First-principles data

* decomposition of surface-bound CC(O)CCHO to surface-bound CC(O)CCO and hydrogen adatom on Ir(100): rev-vdW-DF2 (remark: this method missed its lab check) forward activation barrier from the adsorbed reactant 1.06 eV
* reaction RuCp2* → Ru(Cp)* + (Cp)* on Ru(10-15) precovered with 8.9 CO per nm², lateral cell area: 1.69 nm²: rev-vdW-DF2 (remark: this method missed its lab check on clean surfaces' barriers; an adsorbate's ring lies on the surface, and has nearly left its metal; the saddle has no imaginary mode on a rigid slab) forward activation barrier from the adsorbed reactant 1.10 eV
* Me-amd loss from adsorbed Al(Me-amd)(C₂H₅)₂ on Al-terminated NiAl(100), giving adsorbed Al(C₂H₅)₂ and adsorbed Me-amd, Me-amd: N,N'-dimethylacetamidinate: optB88-vdW//rev-vdW-DF2 (remark: the same calculation in rev-vdW-DF2 missed its lab check; a bond is so stretched that an adsorbate may be little more than its pieces) forward activation barrier from the adsorbed reactant 0.79 eV
* CH₃CH(CH₃)OH* dissociation to CH₃CH(CH₂)OH* + H* on (CH₃)₃CN/Mo(110) with 2.9 (CH₃)₃CN species/nm², lateral cell area: 1.75 nm²: RPBE//rev-vdW-DF2 (remark: the reactant is unbound in this method, so this means little) forward activation barrier from the adsorbed reactant 1.12 eV
* HCHO* → CH₂* + O* on EtCp-precovered Rh(111) (1.9 EtCp/nm²), lateral cell area: 1.57 nm²: optB88-vdW//rev-vdW-DF2 (remark: the same calculation in rev-vdW-DF2 missed its lab check on clean surfaces' barriers) forward activation barrier from the adsorbed reactant 1.02 eV, reverse activation barrier from the separately adsorbed products 1.10 eV
* dissociation of adsorbed CHC into adsorbed C2 and H on the Al/Ru-terminated RuAl(110) surface: RPBE//rev-vdW-DF2 forward activation barrier from the adsorbed reactant 1.21 eV
* the reaction SiH2I2* → SiHI2* + H* on Si-terminated C54-TiSi2(111) precovered with 10.3 Cl per nm², 1.36 nm² cell: RPBE//rev-vdW-DF2 (remark: the surface itself rearranges; the layer rearranges into a lower form than its reference; the layer has a lower arrangement that the search missed; counts from the reactant's rearranged layer; may include a further rebuilding of the surface; the barrier may be too low, as DFT didn't follow the whole path; the reactant is unbound in this method, so this means little) forward activation barrier from the adsorbed reactant 2.08 eV
* reaction Cu(P(CH3)3)(acac)* → Cu(CH3C(O)CHC(CH2)O)(P(CH3)3)* + H* on Al-terminated θ-CuAl2(001) precovered with 16.4 H per nm², 1.83 nm² cell, acac: acetylacetonate: rev-vdW-DF2 (remark: this method missed its lab check on clean surfaces' barriers; the surface itself rearranges; a bond is so stretched that an adsorbate may be little more than its pieces; the layer rearranges into a higher form than its reference, and a lower one may exist; an adsorbed state may be short-lived; it may split as it lands; may include a further rebuilding of the surface; a lower path, on which other bonds change too, may exist) forward activation barrier from the adsorbed reactant 1.93 eV
* SiCl₄* → SiCl₃* + Cl* over Si-terminated tetragonal MoSi₂(112) in the presence of 2.4 (CH₃)₃CN per nm², lateral cell area: 1.65 nm²: rev-vdW-DF2 (remark: this method missed its lab check on clean surfaces' barriers; the barrier may be too high, as the path starts above the reactants' lowest state; the surface itself rearranges; the layer rearranges into a higher form than its reference, and a lower one may exist; the barrier may be too low, as DFT didn't follow the whole path) forward activation barrier from the adsorbed reactant 1.65 eV, transition-state energy referenced to the vapor-phase reactant 1.24 eV
* elementary step SiCl₄* → SiCl₃* + Cl* on the Si termination of CoSi₂(111) at 5.4 nm⁻² Co precoverage, lateral cell area: 1.12 nm²: RPBE//rev-vdW-DF2 (remark: the program warned about an electronic state; the saddle is mainly another motion than the bond's breaking; the reactant is unbound in this method, so this means little) forward activation barrier from the adsorbed reactant 0.28 eV